{"formula": "Mn5B2Ge", "sg": "Fmmm", "xc": "r2SCAN meta-GGA", "D(E) averaged from about 0.4 eV below to about 0.4 eV above E_F [states/eV per atom]": 0.514, "spin polarization near E_F [%]": 24.24, "maximum site-projected spin moment [μB]": 2.751}
{"formula": "ScNb2Rh9", "sg": "P4/mmm", "case": "neutral Nb-on-Rh antisite (site 4 of 4), 48-atom cell", "xc": "r2SCAN meta-GGA", "D(E) averaged from about 0.4 eV below to about 0.4 eV above E_F [states/eV per atom]": 0.701}
{"formula": "full-Heusler Co2FeAl", "case": "Ga_{Al} center, 1 out of 8", "xc": "r2SCAN meta-GGA", "D(E) averaged from about 0.4 eV below to about 0.4 eV above E_F [states/eV per atom]": 0.395, "spin polarization near E_F [%]": -7.04, "total spin magnetic moment of the cell [μB]": 40.42, "maximum site-projected spin moment [μB]": 2.953}
{"formula": "Hf6Ta2C5N3", "sg": "Pm", "xc": "DFT (PBEsol)", "D(E) averaged from about 0.4 eV below to about 0.4 eV above E_F [states/eV per atom]": 0.267}
{"formula": "Ge5Si4C", "sg": "Cm", "case": "v_{Si} (q = 0) center (site 3 of 4), 30-atom host supercell", "xc": "DFT (PBEsol)", "D(E) averaged from about 0.4 eV below to about 0.4 eV above E_F [states/eV per atom]": 0.269}
{"formula": "gamma′-Cu3Al", "xc": "DFT (PBEsol)", "D(E) averaged from about 0.4 eV below to about 0.4 eV above E_F [states/eV per atom]": 0.301}
{"formula": "Ti2TaMn", "sg": "P4/mmm", "case": "Mo_{Ti} center, 1 out of 16", "xc": "BEEF-vdW", "D(E) averaged from about 0.4 eV below to about 0.4 eV above E_F [states/eV per atom]": 1.055}
{"formula": "Ti3InS6", "sg": "P-3m1", "case": "v_{S} (q = 0) center (site 2 of 3), 30-atom host supercell", "xc": "HSE06 hybrid DFT", "D(E) averaged from about 0.4 eV below to about 0.4 eV above E_F [states/eV per atom]": 0.425}
{"formula": "Ti2NAs", "sg": "P6_3/mmc", "case": "Bi_{Ti} center, 1 out of 16", "xc": "DFT (PBEsol)", "D(E) averaged from about 0.4 eV below to about 0.4 eV above E_F [states/eV per atom]": 0.438}
{"formula": "Ti3VC3", "sg": "Cmcm", "case": "Va_{Ti} (q = 0) center (site 2 of 2), 28-atom host supercell", "xc": "r2SCAN meta-GGA", "remark": "doubtful: the average over energy may be far from the value at the Fermi level itself, and can even change the other way", "D(E) averaged from about 0.4 eV below to about 0.4 eV above E_F [states/eV per atom]": 0.498}
{"formula": "Ga3NAsSb", "sg": "Cm", "xc": "HSE06 hybrid DFT", "D(E) averaged from about 0.4 eV below to about 0.4 eV above E_F [states/eV per atom]": 0.065}
{"formula": "MnCoO4", "sg": "Imma", "case": "Cr_{Mn} center, 1 out of 4", "xc": "r2SCAN meta-GGA", "remark": "doubtful: the average over energy may be far from the value at the Fermi level itself, and can even change the other way", "D(E) averaged from about 0.4 eV below to about 0.4 eV above E_F [states/eV per atom]": 0.280, "spin polarization near E_F [%]": -32.71}
{"formula": "MoPd7", "sg": "Fmmm", "case": "Cu substituting for Pd (next to 2 Mo and 10 Pd), 1 in 28", "xc": "HSE06 hybrid DFT", "D(E) averaged from about 0.4 eV below to about 0.4 eV above E_F [states/eV per atom]": 0.608}
{"formula": "BaSrPdAl", "sg": "R3m", "case": "In_{Al} center, 1 out of 7", "xc": "rev-vdW-DF2", "D(E) averaged from about 0.4 eV below to about 0.4 eV above E_F [states/eV per atom]": 0.873}
{"formula": "Ta2NbN3", "sg": "P6_3/mmc", "case": "Pb_{Ta} center, 1 out of 16", "xc": "mBEEF", "D(E) averaged from about 0.4 eV below to about 0.4 eV above E_F [states/eV per atom]": 0.267}
{"formula": "VCo3", "sg": "Pm-3m", "case": "As_{V} center, 1 out of 8", "xc": "DFT (PBEsol)", "D(E) averaged from about 0.4 eV below to about 0.4 eV above E_F [states/eV per atom]": 1.031}
{"formula": "Nb2W3Si3C8", "sg": "P3m1", "case": "Ga_{Si} center (site 1 of 3), x_Ga = 8.33%", "xc": "HISS+SOC", "D(E) averaged from about 0.4 eV below to about 0.4 eV above E_F [states/eV per atom]": 0.302}
{"formula": "ScPd5Si", "sg": "P4/mmm", "case": "In_{Si} center, 1 out of 4", "xc": "r2SCAN+rVV10", "D(E) averaged from about 0.4 eV below to about 0.4 eV above E_F [states/eV per atom]": 0.249}
{"formula": "MgZn4", "sg": "C2/m", "case": "neutral Zn vacancy, 30-atom cell", "xc": "DFT (PBEsol)", "D(E) averaged from about 0.4 eV below to about 0.4 eV above E_F [states/eV per atom]": 0.324}
{"formula": "YSi3", "sg": "I4/mmm", "case": "Co_{Si} center (site 2 of 2), 1 out of 24", "xc": "r2SCAN meta-GGA", "D(E) averaged from about 0.4 eV below to about 0.4 eV above E_F [states/eV per atom]": 0.342}
{"formula": "Ca5Y3S8", "sg": "R-3m", "case": "Hf_{Ca} center (site 1 of 3), 1 out of 10", "xc": "SOGGA11", "D(E) averaged from about 0.4 eV below to about 0.4 eV above E_F [states/eV per atom]": 0.340}
{"formula": "Ga4AlN2P3", "sg": "R3m", "case": "Si_{Ga} center (site 3 of 4), 1 out of 12", "xc": "HSE06 hybrid DFT", "D(E) averaged from about 0.4 eV below to about 0.4 eV above E_F [states/eV per atom]": 0.090}
{"formula": "L12 NbRu3", "case": "Si_{Ru} center, 1 out of 24", "xc": "DFT (PBEsol)", "D(E) averaged from about 0.4 eV below to about 0.4 eV above E_F [states/eV per atom]": 1.015}
{"formula": "Hf3Zr4TiN8", "sg": "P3m1", "case": "C substituting for N (site 2 of 8), 4.17% C", "xc": "HISS", "D(E) averaged from about 0.4 eV below to about 0.4 eV above E_F [states/eV per atom]": 0.196}
{"formula": "TaMn4Rh", "sg": "F-43m", "case": "Cr substituting for Mn, 1 in 16", "xc": "DFT-LDA", "remark": "doubtful: the average over energy may be far from the value at the Fermi level itself, and can even change the other way", "D(E) averaged from about 0.4 eV below to about 0.4 eV above E_F [states/eV per atom]": 1.263}
{"formula": "TcF2Cl2", "sg": "Cmmm", "case": "v_{Cl} (q = 0) center, 30-atom host supercell", "xc": "rVV10", "D(E) averaged from about 0.4 eV below to about 0.4 eV above E_F [states/eV per atom]": 0.969}
{"formula": "Co3NiAs3S5", "sg": "R3", "case": "Cu_{Co} center, 1 out of 6", "xc": "r2SCAN+rVV10", "D(E) averaged from about 0.4 eV below to about 0.4 eV above E_F [states/eV per atom]": 0.446}
{"formula": "Nb18SeS17", "sg": "R3m", "xc": "WC", "D(E) averaged from about 0.4 eV below to about 0.4 eV above E_F [states/eV per atom]": 0.614}
{"formula": "Sr2MgAg3Bi4", "sg": "C222", "case": "Ca_{Sr} center, 1 out of 6", "xc": "BLYP", "D(E) averaged from about 0.4 eV below to about 0.4 eV above E_F [states/eV per atom]": 0.161}
{"formula": "Ba3InSb2O9", "sg": "P-3m1", "case": "neutral Ba vacancy (site 1 of 2), 45-atom cell", "xc": "DFT-LDA", "D(E) averaged from about 0.4 eV below to about 0.4 eV above E_F [states/eV per atom]": 0.034}
{"formula": "Mg6Sn5Bi", "sg": "C2/m", "case": "Sb_{Sn} center (site 3 of 3), 1 out of 10", "xc": "r2SCAN meta-GGA", "D(E) averaged from about 0.4 eV below to about 0.4 eV above E_F [states/eV per atom]": 0.403}
{"formula": "HfV6Ga6", "sg": "Immm", "case": "neutral Ga-on-V antisite (site 1 of 2), 26-atom cell", "xc": "DFT (PBEsol)", "remark": "doubtful: it relaxed to a cell whose proportions differ from the given one's by over 8%", "D(E) averaged from about 0.4 eV below to about 0.4 eV above E_F [states/eV per atom]": 0.764}